Q: What does r2SCAN+rVV10 give for a single Re adatom on θ-TaN(0001), with a full layer of NH in the places of the next N (unreacted with the surface) (remark: this method missed its lab check; rests on an intact structure that is metastable against reacting with the surface; the program warned about an electronic state; the slab's magnetism may be an artefact; an idealized termination)?
A: The adatom adsorption energy vs. free atom, sign chosen so that positive means bound is 3.25 eV.

Q: What does PBEsol give for one Mn adatom on O/W(110) (θ_O = 0.5 ML, 2×1 order, O in threefold hollows) (including any reaction with the surface) (remark: the same calculation in r2SCAN+rVV10 missed its lab check; it reacts with the surface, and a lower structure may well be missing)?
A: The adatom adsorption energy vs. free atom, sign chosen so that positive means bound is 3.12 eV.

Task: estimate the PBEsol result for a single Ta adatom on bare C54-TiSi2(001) (including any reaction with the surface) (remark: the same calculation in r2SCAN+rVV10 missed its lab check; may include a change of the surface itself; it reacts with the surface, and a lower structure may well be missing; the thin slab distorts; the surface is metastable, as it has a lower form).
Answer: adatom adsorption energy vs. free atom, sign chosen so that positive means bound 9.36 eV

Task: estimate the HSE06+D3(BJ)//r2SCAN+rVV10 result for an isolated Mn adatom on clean β-Si3N4(0001) (unreacted with the surface) (remark: the same calculation in r2SCAN+rVV10 missed its lab check; the surface is metastable, as it has a lower form).
Answer: adatom adsorption energy vs. free atom, sign chosen so that positive means bound 4.15 eV

Q: What does PBEsol give for a single Nb adatom on Rh(111) (unreacted with the surface) (remark: the same calculation in r2SCAN+rVV10 missed its lab check; the program warned about an electronic state)?
A: The adatom adsorption energy vs. free atom, sign chosen so that positive means bound is 7.67 eV.

Task: estimate the rev-vdW-DF2 result for Nb/Si(100)-p(2×2) (single adatom, clean surface with buckled dimers) (unreacted with the surface) (remark: the same calculation in r2SCAN+rVV10 missed its lab check; the intact adatom is only metastable; the program warned about an electronic state).
Answer: adatom adsorption energy vs. free atom, sign chosen so that positive means bound 6.17 eV

Task: estimate the PBEsol result for one adsorbed Pd atom on an Pt(111) substrate (unreacted with the surface) (remark: the same calculation in r2SCAN+rVV10 missed its lab check).
Answer: adatom adsorption energy vs. free atom, sign chosen so that positive means bound 3.67 eV

Q: What does HSE06+D3(BJ)//r2SCAN+rVV10 give for an isolated Re adatom on the (101) surface of α-cristobalite SiO2 carrying 4.9 F atoms per nm² (unreacted with the surface) (remark: the same calculation in r2SCAN+rVV10 missed its lab check; rests on an intact structure that is metastable against reacting with the surface)?
A: The adatom adsorption energy vs. free atom, sign chosen so that positive means bound is 0.34 eV.

Q: What does r2SCAN+rVV10 give for a single Bi adatom on H/Ru(0001) (θ_H = 1 ML in fcc hollows) (unreacted with the surface) (remark: this method missed its lab check; includes the adatoms' reaction with the surface's H)?
A: The adatom adsorption energy vs. free atom, sign chosen so that positive means bound is 2.97 eV.

Task: estimate the r2SCAN+rVV10 result for a single Co adatom on hydroxylated monoclinic HfO2(-111), with 2.3 terminal OH and 2.3 bridging OH per nm² (unreacted with the surface) (remark: this method missed its lab check).
Answer: adatom adsorption energy vs. free atom, sign chosen so that positive means bound 2.10 eV

Task: estimate the rev-vdW-DF2 result for a Re adatom on bare InP(110) (including any reaction with the surface) (remark: the same calculation in r2SCAN+rVV10 missed its lab check; it reacts with the surface, and a lower structure may well be missing).
Answer: adatom adsorption energy vs. free atom, sign chosen so that positive means bound 5.07 eV

Q: What does PBEsol give for a single Mn adatom on TiN(111), with a full layer of O in the places of the next N (unreacted with the surface) (remark: the same calculation in r2SCAN+rVV10 missed its lab check; an idealized termination)?
A: The adatom adsorption energy vs. free atom, sign chosen so that positive means bound is 3.02 eV.

Q: What does PBEsol give for a single Ti adatom on monolayer MoTe2 (unreacted with the surface) (remark: the same calculation in r2SCAN+rVV10 missed its lab check)?
A: The adatom adsorption energy vs. free atom, sign chosen so that positive means bound is 2.38 eV.

Q: What does r2SCAN+rVV10 give for a single Ta adatom on bare CoSi2(111), ending in a Si-Co-Si trilayer (unreacted with the surface) (remark: this method missed its lab check)?
A: The adatom adsorption energy vs. free atom, sign chosen so that positive means bound is 8.66 eV.

Task: estimate the PBEsol result for a Nb adatom on bare AlN(10-10) (unreacted with the surface) (remark: the same calculation in r2SCAN+rVV10 missed its lab check; the program warned about an electronic state).
Answer: adatom adsorption energy vs. free atom, sign chosen so that positive means bound 4.39 eV